DFT results

- rock-salt TiN [Fm-3m], Cd on Ti's site: GGA-PBEsol (remark: not checked against measurements) defect relaxation volume 6.8 Å^3, formation energy sensitivity to equibiaxial tensile strain in the (001) plane, ∂E_form/∂ε -205 meV/%, dE_f/dε (uniaxial stress ∥ [100], tensile ε > 0) -85 meV/%
- 4H-SiC [P63mc], interstitial Mo, in its lowest form at each charge: r²SCAN (remark: the spin is unsure; not checked against measurements) relaxation volume (charge state +2, electron reservoir at the VBM) 15.2 Å^3, Ω_rel for q = +2 with E_F at the conduction-band minimum 15.9 Å^3, change in formation energy per unit tensile biaxial strain in the (001) plane for charge state +2 with the Fermi level at the valence band maximum -539 meV/%, strain derivative of the defect formation energy for uniaxial stress along [100] (tensile strain positive), charge state +2, E_F at the VBM, minimum over defect orientations -242 meV/%, maximum strain derivative of the defect formation energy over orientations, uniaxial tension along [100], charge state +2, Fermi level at the VBM -202 meV/%
- zinc monoxide, pair made of a Cu-on-Zn substitution and interstitial H (Cu_{Zn}–H_{i}), most stable geometry for each charge state: r²SCAN (remark: not checked against measurements) relaxation volume (charge state +1, electron reservoir at the VBM) 8.0 Å^3, Ω_rel for q = +1 with E_F at the conduction-band minimum 9.6 Å^3, change in formation energy per unit tensile biaxial strain in the (001) plane for charge state +1 with the Fermi level at the valence band maximum -140 meV/%, strain derivative of the defect formation energy for uniaxial stress along [100] (tensile strain positive), charge state +1, E_F at the VBM, minimum over defect orientations -37 meV/%, maximum strain derivative of the defect formation energy over orientations, uniaxial tension along [100], charge state +1, Fermi level at the VBM -37 meV/%
- HfSiO4 [I41/amd], F on O's site next to a vacancy of O, in the lowest form on its migration path: HSE (remark: a rival form or path lies close; not checked against measurements) relaxation volume (charge state +1, electron reservoir at the VBM) -2.7 Å^3, Ω_rel for q = +1 with E_F at the conduction-band minimum 1.2 Å^3
- L12 scandium trialuminide, Au-on-Al substitution (Au_{Al}): GGA-PBEsol (remark: not checked against measurements) defect relaxation volume 0.5 Å^3, biaxial strain coefficient of the defect formation energy ((001) plane, tensile positive), lowest value over all orientations -28 meV/%, upper bound over defect orientations of the formation energy change per unit tensile biaxial strain in the (001) plane 8 meV/%, rate of change of the formation energy with uniaxial-stress tensile strain along [100], lowest value over orientations -12 meV/%, strain derivative of the defect formation energy for uniaxial stress along [100] (tensile strain positive), maximum over defect orientations 18 meV/%
- gold dialuminide [Fm-3m], Au-on-Al antisite defect (Au_{Al}): r²SCAN relaxation volume in a 192-site supercell 4.3 Å^3, shortest defect–Au distance 2.77 Å, Q_Bader(Au), defect atom -0.73 e
- ferroelectric orthorhombic hafnium(IV) oxide, pair made of an Al-on-Hf substitution and an O-site vacancy (Al_{Hf}–V_{O}), most stable geometry for each charge state: r²SCAN (remark: not checked against measurements) defect relaxation volume for q = 0 -7.1 Å^3
- Al1 Ir1 [Pm-3m], Cl trapped at a vacancy of Ir, Cl coordination: 8 Al + 1 Ir: r²SCAN (remark: the real crystal is probably full of vacancies, unlike this ideal one; rough, from a coarse k-mesh) defect relaxation volume 7.2 Å^3
- rutile germanium(IV) oxide, Y-on-Ge substitution (Y_{Ge}), most stable geometry for each charge state: HSEsol (remark: not checked against measurements) relaxation volume (charge state -1, electron reservoir at the VBM) 16.0 Å^3, Ω_rel for q = -1 with E_F at the conduction-band minimum 7.7 Å^3, change in formation energy per unit tensile biaxial strain in the (001) plane for charge state -1 with the Fermi level at the valence band maximum -280 meV/%, strain sensitivity of the charged-state formation energy at the VBM, q = -1, uniaxial tensile stress along [100], signed per unit tensile strain -73 meV/%
- Al3 Hf1 [I4/mmm], Hf-site vacancy (V_{Hf}), D0₂₂ phase: r²SCAN relaxation volume in a 256-site supercell -5.7 Å^3, separation between the vacancy center and the closest aluminum atom 2.55 Å
- InGaZnO4 [P2/m], vacancy of In next to a vacancy of O, with its cations ordered, in its lowest form at each charge: HSE (remark: not checked against measurements) relaxation volume (charge state -1, electron reservoir at the VBM) 3.0 Å^3, Ω_rel for q = -1 with E_F at the conduction-band minimum -0.7 Å^3, change in formation energy per unit tensile biaxial strain in the (001) plane for charge state -1 with the Fermi level at the valence band maximum 19 meV/%, strain sensitivity of the charged-state formation energy at the VBM, q = -1, uniaxial tensile stress along [100], signed per unit tensile strain 42 meV/%
- anatase TiO2 [I41/amd], Al on Ti's site next to a vacancy of O, in its lowest form at each charge: DD-r²SCAN (remark: not checked against measurements) relaxation volume (charge state +2, electron reservoir at the VBM) 5.4 Å^3, Ω_rel for q = +2 with E_F at the conduction-band minimum 4.9 Å^3
- alpha-Al2O3 [R-3c], W on Al's site, in its lowest form at each charge: DD-r²SCAN (remark: not checked against measurements) relaxation volume (charge state +1, electron reservoir at the VBM) 8.8 Å^3, Ω_rel for q = +1 with E_F at the conduction-band minimum 16.8 Å^3
- titanium [P63/mmc], interstitial F (F_{i}), F at its preferred site, with 6 Ti in its coordination shell: r²SCAN (remark: rough, from a coarse k-mesh) defect relaxation volume 6.5 Å^3
- orthorhombic nickel monosilicide [Pnma], Cu-on-Ni substitution (Cu_{Ni}): RPBE (remark: not checked against measurements) defect relaxation volume 2.6 Å^3, formation energy sensitivity to equibiaxial tensile strain in the (001) plane, ∂E_form/∂ε -49 meV/%, dE_f/dε (uniaxial stress ∥ [100], tensile ε > 0) -2 meV/%
- elemental rhodium, interstitial He (He_{i}), in the lowest-lying minimum on its diffusion path: r²SCAN (remark: the same calculation in PBEsol missed its lab check) defect relaxation volume 7.4 Å^3